r2SCAN+rVV10 run on S3 Se1 Ta1 Tl3 [R3m, #160] finished: mean atoms-in-molecules (AIM) basin volume for Tl = 29.7 Å³, mean atoms-in-molecules (AIM) basin volume for Ta = 14.8 Å³, mean atoms-in-molecules (AIM) basin volume for Se = 33.5 Å³, mean atoms-in-molecules (AIM) basin volume for S = 30.6 Å³
r2SCAN meta-GGA run on Co1 Hf1 Rh1 Zn1 [F-43m, #216] finished: E_f = -0.53 eV/atom
r2SCAN+rVV10 run on Br2 H3 K5 [C2/m, #12] finished: mean atoms-in-molecules (AIM) basin volume for K = 23.2 Å³, mean atoms-in-molecules (AIM) basin volume for H = 22.0 Å³, mean atoms-in-molecules (AIM) basin volume for Br = 46.7 Å³
r2SCAN meta-GGA run on Ga1 Ru1 V2 [F-43m, #216], 99Ru Mössbauer parameters finished: ruthenium isomer shift referenced to metallic ruthenium = -0.20 mm/s, quadrupole coupling eQV_zz at the Ru site = 0.00 mm/s